DFT results

rhombohedral NaLaTe2 in #160
functional: r2SCAN meta-GGA
calculated smallest direct gap: 2.272 eV

tetragonal ordered LuSi0.5Ge0.5S in #115
functional: vdW-DF-cx
remark: doubtful: it includes the strain energy of another functional's geometry
formation energy referenced to the P4/nmm phases of LuGeS and LuSiS: 5.162 meV per atom

K2La2SSe3 in P3m1
functional: HSE06 hybrid DFT
calculated band gap: 3.10 eV

ZrIrAuZn in I-4m2
functional: vdW-DF-cx
ΔEf: -0.55 eV/atom

NbMoPtAl5 in Pmm2
functional: r2SCAN meta-GGA
average volume per atom: 15.3 Å3/atom

Pt4GaAl3 in P4/mmm
functional: DFT (PBEsol)
average volume per atom: 14.4 Å3/atom

monoclinic In2AsAlSb4 in #6
functional: r2SCAN meta-GGA
mass density: 5.132 g/cm^3
mean nearest-neighbour distance: 2.704 Å
a: 7.559 Å
lattice parameter b: 4.553 Å
unit-cell edge length c: 8.259 Å
conventional unit-cell parameter β: 111.3 deg

rhombohedral Li4AgCl5 in #160, +2% strain applied along the [1-100] axis
functional: r2SCAN+D4
average volume per atom: 21.4 Å3/atom

tetragonal LaRu2B2 in #139
functional: HSE06 hybrid DFT
average volume per atom: 16.0 Å3/atom

tetragonal CaMgZn2Al in #119, +1.5% (001) biaxial strain, out-of-plane dimension fixed
functional: HSE06 hybrid DFT
calculated band gap: 0.00 eV

hexagonal Lu2Mg in #194
functional: r2SCAN meta-GGA
near-Fermi-level density of states (DOS, window half-width ≈ 0.2 eV): 1.035 states/eV per atom
Drude plasma energy ħω_p averaged over directions: 2.107 eV
basal-plane Drude plasma energy ħω_p: 2.125 eV
c-axis unscreened plasma energy: 2.071 eV
(ρλ)_avg over directions: 30.85 10⁻¹⁶ Ω m²
in-plane ρλ product: 30.28 10⁻¹⁶ Ω m²

Co2NbSi2 in I4/mmm, +1.6% biaxial strain in the (100) plane
functional: DFT (PBEsol)
lowest zone-centre optic mode frequency (negative when imaginary): 145.1 cm^-1